[HSEsol] Mg2ScTaO6 [R3]: theoretical electronic band gap = 6.0 eV
[r2SCAN meta-GGA] Hg3S2Se [P31m] (remark: without LO-TO splitting): ω_max(Γ) = 267 cm⁻¹